{"formula": "cubic TiPtSi", "sg": "F-43m", "xc": "rSCAN", "atomic volume [Å3/atom]": 16.9}
{"formula": "trigonal RuZrMo₄N₆", "sg": "P3m1", "case": "+2% uniaxial strain along [1-100]", "xc": "SevenNet-0 (machine-learned potential)", "atomic volume [Å3/atom]": 10.6}
{"formula": "trigonal Cd₃Be₃S₄Se₂", "sg": "P3m1", "xc": "PET-OMAD-S (machine-learned potential)", "atomic volume [Å3/atom]": 20.1}
{"formula": "trigonal Sn₃Bi₂", "sg": "P-3m1", "xc": "PBE", "atomic volume [Å3/atom]": 34.0}